Computed values

Within SevenNet-0 (machine-learned potential), Co2Sn3Ge (Pn-3m) is found to have a bulk elastic modulus of 102 GPa.
Within PET-OMat-S (machine-learned potential), Cs2ZnGeTe4 (I-42m) is found to have a bulk elastic modulus of 15 GPa.
Within DFT (PBEsol), Al3P2As (I-4m2) is found to have a bulk elastic modulus of 82 GPa.
Mg2Cd2Hg2Te3S3 (C2) was studied in DFT (r2SCAN), where its bulk elastic modulus equals 47 GPa.
Within DFT (r2SCAN), SrScZn2Ga2 (P-3m1) is found to have a bulk elastic modulus of 62 GPa.
Within PET-OMAD-S (machine-learned potential), AlIn3P3As (Pm) is found to have a bulk elastic modulus of 66 GPa.
Within DFT (PBEsol), Y3Ag2 (Cmmm) is found to have a bulk elastic modulus of 57 GPa.
TiPd3Au2 (Cmmm) was studied in DFT (PBEsol), where its bulk elastic modulus equals 193 GPa.